Computed values

r²SCAN gives Mn substituting for Zn (site 4 of 4) in CdZn2O3 (space group Cm) (8.33% Mn) a lattice constant a of 12.34 Å, a b-axis length of 3.347 Å, a c-axis lattice parameter of 7.980 Å, an average distance from the impurity site to the 4 nearest atoms of 2.023 Å and a ΔV<sub>atom</sub>/V<sub>atom</sub> of 0.598 %.
HSE06 gives a film, in (001) orientation, of zinc tungstate (roughly 7 Å in thickness, outermost O sites occupied by Se) an electron affinity of 4.5 eV.
r²SCAN predicts that a (100)-oriented TaAsP surface (space group #12) (film 11.9 angstroms in thickness) has an E<sub>vac</sub> − E<sub>F</sub> of 4.8 eV.
r²SCAN predicts that ZrTi3O8 (space group Cmmm) has a ΔE<sub>f</sub> of -3.4 eV per atom.
PBE gives the (001) surface of ZrAs2 (space group Pnma) (13.7 Å film) a surface energy of 1.2 J/m².
rev-vdW-DF2 predicts that Si6Ge3CSn2 (space group Cm) (remark: doubtful: the cell and its end members may not have kept one structure) has an energy of mixing ΔE<sub>mix</sub> (reference states: Si<sub>3</sub>Ge<sub>2</sub>Sn and Si<sub>3</sub>C<sub>2</sub>Sn, both in space group Cm) of 56.08 meV per atom.
GLLB-SC gives a freestanding sheet of Ga<sub>2</sub>TeSe (space group #186) (1 ML) a m<sub>e</sub>* of 0.18 m0.
PBE gives P substituting for Te (P<sub>Te</sub>) in a sheet of platinum ditelluride (P doping level: 7.14%) an E<sub>vac</sub> − E<sub>F</sub> of 4.6 eV.
WC predicts that Sn<sub>2</sub>GePb (space group #5) has a density of states within about 0.4 eV of the Fermi energy of 0.200 states/eV per atom.
PBEsol predicts that Ti6BGaSi (space group P-6) has a ΔE<sub>f</sub> of -0.6 eV per atom.
PBEsol predicts that neutral C on the N site (C<sub>N</sub>) in HfTaCN (space group #160) (pure-element reservoirs, 28-atom supercell) (remark: doubtful: it includes the strain energy of another functional's geometry) has a formation enthalpy of 1.3 eV.
PBEsol predicts that BeZn2Te3 (space group Imm2) has an average high-frequency dielectric constant of 8.508 and a long-wavelength index of refraction (isotropic average) of 2.917.